V_O in amorphous In-Zn-O (In:Zn = 1:1 at. ratio), Fermi level at the conduction band edge, relative to ½O2 / r2SCAN meta-GGA (remark: a learned potential made the glass; not checked against measurements) / standard deviation over samples of the formation energy at the most stable site, charge +2: 0.19 eV
hydroxylated wurtzite ZnO(0001), with 5.6 bridging OH per nm², surface O atom (bonded to H and 2 Zn; 0.2 Å above the adsorbate-free surface's top heavy atom; one of 2 alike) beside the adsorbed product of the step O-H* + AlMe2(OiPr) → O-AlMe(OiPr)* + CH4, coverage 0.92 per nm² / r2SCAN ΔSCF on r2SCAN+rVV10 geometries (remark: its lab check passed, but had no case like this; the slab has an unscreened polarization field; the product may have lower forms) / O 1s core-level shift from the substrate line (final-state part only): 1.01 eV
3R-MoS2 (R3m), K on Mo's site / HSE06 hybrid DFT / (-/2-) level relative to the valence band maximum: 0.69 eV / (-/2-) level's depth below the conduction band minimum: 0.61 eV
bulk GaF3 crystal (R-3c), etch reaction GaF3(s) + 3 H2O(g) → Ga(OH)3(g) + 3 HF(g) / rev-vdW-DF2//r2SCAN+rVV10 (remark: only r2SCAN+rVV10 has a lab check's verdict) / overall ΔE per removed atom: 2.83 eV
amorphous In-Ga-Zn oxide (In:Ga:Zn = 1:1:4), H atom (of a hydroxyl; nearest O at 0.990 and 1.75 Å; its O has Ga at 1.87 Å (which has 4 O), Ga at 1.94 Å (5 O)) at interstitial H (charge +1; as a hydroxyl; nearest metals Zn at 2.3 Å, Ga at 2.4 Å, Zn at 2.5 Å, Ga at 2.6 Å and Zn at 3.1 Å) / LAK on r2SCAN geometries (remark: such values missed their lab check, which had only other elements; a learned potential made the glass; includes a lasting rearrangement of the glass) / ²H quadrupole coupling constant C_Q: 0.212 MHz / EFG tensor asymmetry: 0.08
subsurface interstitial F under the N-terminated ε-TaN(10-11) surface, the most weakly bound atom of an adsorbed layer of 9.5 F atoms/nm² (8 per cell), with the others left on the surface, most stable site 2.15 to 4.3 Å deep / rev-vdW-DF2 / F height above the topmost atoms of the clean surface: -5.11 Å / distance from the fluorine atom to its nearest tantalum neighbor: 2.08 Å / distance from the fluorine atom to its nearest nitrogen neighbor: 2.34 Å / nearest-neighbor F–F distance between this atom and the rest of the layer: 5.81 Å / Bader net atomic charge Q(F): -0.76 e
galena (PbS), substitutional lanthanum impurity at the lead site, μi = μi(pure element) for every species / rev-vdW-DF2 with HSE06 band edges (remark: not checked against measurements) / formation energy (EF = Eg/2): -4.00 eV / ground-state defect charge for EF − EV = Eg/2: 1 e
otherwise adsorbate-free InN(10-10) surface, reaction Al(CH3)2* + H* → AlCH3* + CH4(g) (elimination from an adsorbed fragment; the group's CH3 leaves with the other site's H) at two bonded surface atoms (In-H and N-Al(CH3)2), A = 1.61 nm² per surface cell / r2SCAN+rVV10 (remark: not checked against measurements; the initial surface has a lower form; the surface rearranged as it relaxed) / reaction energy with products at infinite separation: -0.01 eV / reaction energy with products still adsorbed: -0.25 eV
Al transport along the (10-12)/[1-210] symmetric tilt grain boundary in hexagonal close-packed Ru / RPBE (remark: the same calculation in r2SCAN missed its lab check) / energy difference between substitutional Al and the most stable state of Al there: 0.00 eV / energy of the Al_Ru–v_Ru pair above the most favourable Al configuration there: 1.31 eV / energy of the Al interstitial/interstitialcy relative to the lowest-energy Al configuration there: 3.58 eV
freestanding (0001)-oriented film of wurtzite AlN (P63mc, 6 cation layers thick), 3 each of Cl⁻ and H⁺ adsorbed on the positive and negative surfaces, respectively, per 2×2 cell of 33 Å² / r2SCAN+rVV10 (remark: not checked against measurements; the bare film is only metastable) / HCl uptake energy of the bare film, normalised to the number of charge pairs placed on its faces (negative if favourable): -5.356 eV
Pb/W(100) (single adatom) / GGA-PBEsol (remark: the same calculation in r2SCAN+rVV10 missed its lab check on barriers) / lowest-barrier direction's hop activation energy: 0.865 eV / hopping barrier in the direction with the second-lowest diffusion barrier: 1.189 eV / activation barrier for atomic exchange between the adatom and the surface layer: 1.614 eV
amorphous mixed oxide of indium, gallium and zinc in the atomic proportions 5:1:3, O atom (bonded to 2 In and 2 Zn; 2.90 Å from the defect) at an O vacancy holding one H (charge +1; as H on metal; the missing O was bonded to 3 In and 1 Zn; nearest metals Zn at 1.9 Å, In at 2.1 Å, In at 2.2 Å, In at 2.8 Å and Zn at 3.0 Å) / HSE06 on r2SCAN geometries (remark: such values missed their lab check; a learned potential made the glass) / ¹⁷O QCC (C_Q): 4.57 MHz